Simulation summary

| Formula | Case | Theory | Remark | per-cell infrared absorption intensity summed over x and y in the surface plane [km/mol] |
|---|---|---|---|---|
| alpha-quartz SiO2(0001) carrying 9.7 geminal silanols per square nanometre | band of the rock of CH3 bonded to Si (the highest in wavenumber of 3 such; 3 modes per cell) at the reacting site after the step O-H* + SiMe3(NMe2) → O-SiMe3* + HNMe2, 1.4 nm² cell | DFT (PBEsol) | not checked against measurements; the product may have lower forms; rough, from few k-points | 480 |